Computed values

At the PBE0 level, the (Lu<sub>Hf</sub>–Sr<sub>Hf</sub>) defect complex in monoclinic HfO<sub>2</sub> [P2<sub>1</sub>/c] shows a binding energy (positive if they attract) (Lu_Hf(-1) + Sr_Hf(-2) → Lu_Hf–Sr_Hf(-3)) of -0.37 eV.